First-principles data

Within binary-encounter-Bethe (BEB) theory on G0W0 levels//ωB97X-D3(BJ), gaseous Zn(SiMe3) (name: (trimethylsilyl)zinc) (remark: not checked against measurements) is found to have a total electron-impact ionization cross section at 50 eV of 16.7 Å², a total electron-impact ionization cross section at 70 eV of 17.2 Å², a total electron-impact ionization cross section at 100 eV of 16.5 Å², a total electron-impact ionization cross section at 200 eV of 13.0 Å², a total electron-impact ionization cross section at 500 eV of 7.83 Å² and a total electron-impact ionization cross section at 1000 eV of 4.85 Å².
Cd_C in titanium(IV) carbide [Fm-3m] (rich limits from the elemental reference phases or the onset of spontaneous vacancy formation, neglecting secondary compound phases) was studied in optB86b-vdW on r²SCAN geometries (remark: not checked against measurements), where its dissolution energy of Cd from bulk Cd (Ti-rich) equals 4.65 eV and its dissolution energy of Cd from bulk Cd (C-rich) equals 5.51 eV.
An O atom (bonded to 2 In and 1 Ga; 3.08 Å from the defect) at an O vacancy (charge +2; the missing O was bonded to 1 In and 2 Ga; nearest metals Ga at 1.9 Å, In at 2.2 Å, Ga at 2.3 Å, Ga at 3.2 Å and Ga at 3.3 Å) in amorphous In-Ga oxide (In:Ga = 1:5) was studied in r²SCAN (remark: not checked against measurements; a learned potential made the glass; without the cell's charged background, about 0.2 eV higher per unit of positive charge; with the core hole its sign may differ), where its O 1s BE shift (initial state only) vs. mean O BE of the defect-free film equals -0.29 eV and its O 1s binding energy shift without final-state effects, relative to the same atom in the absence of the defect equals -0.25 eV.
Within HSE06 on r²SCAN geometries, an O atom (bonded to 2 In and 2 Zn; 3.31 Å from the defect) at an O vacancy (charge 0; the missing O was bonded to 1 In and 2 Zn; nearest metals Zn at 1.6 Å, Zn at 1.7 Å, In at 1.8 Å, Zn at 2.8 Å and In at 3.0 Å) in amorphous In-Ga-Zn-O (In:Ga:Zn = 1:1:4) (remark: such values missed their lab check; a learned potential made the glass) is found to have a nuclear quadrupole coupling constant C_Q of ¹⁷O of -1.92 MHz.
Within optB86b-vdW on r²SCAN geometries, Be in solid solution in tantalum(III) nitride [P-6m2] (rich limits from the elemental reference phases or the onset of spontaneous vacancy formation, neglecting secondary compound phases) (remark: the same calculation in r2SCAN missed its lab check; may not be converged with the cell's size; this route is in doubt) is found to have an equilibrium activation energy Q for diffusion via N vacancies in the Ta-rich limit, measured from its lowest-energy site of 5.76 eV and a Q (V_N mechanism, equilibrium, N-rich, from the most stable site) of 13.40 eV.
The etch step (*O)SiF3 + SF4(g) → *OSF3 + SiF4(g) (SF4 breaking the last Si-O back bond; once the site has reacted with 1 HF) on α-quartz SiO2(0001) with 9.7 geminal silanols per nm² (1.44 nm² cell) was studied in rev-vdW-DF2//r²SCAN+rVV10 (remark: not checked against measurements; a better way to the gas may need less), where its energy required to desorb the volatile reaction product equals 0.09 eV.
Within HSE06//r²SCAN+rVV10, the removal of one surface atom as SiF3(g) on F/Si(111), coverage 15.6 F nm⁻², adsorbed on the clean 2×2 adatom/rest-atom reconstruction (surface unit cell of 1.53 nm²) (remark: not checked against measurements; a rebuilt layer, which a real surface needn't reach; an upper bound) is found to have a ΔE_removal at the most favorable site found, with any ligands drawn from the surface of 2.75 eV.
Within r²SCAN on HSE06 geometries, Cl_C–Ga_Si in 4H-carborundum (4H polytype, charge +1, spin 1/2, on the hexagonal site of C and the hexagonal site of Si, about Cs symmetry, nucleus: Ga with 3 C at 1.93 Å and 1 Cl at 2.36 Å, part of the defect, 3.9 Å from the atom with the most spin) (remark: rough, as it's sensitive to the k-mesh; the isotropic part lacks core polarization; in a test radical the isotropic part was over 25% off the all-electron value) is found to have a Fermi contact term for ⁶⁹Ga of 5.45 MHz and a ⁶⁹Ga anisotropic hyperfine parameter b (A∥ = a + 2b) of 0.13 MHz.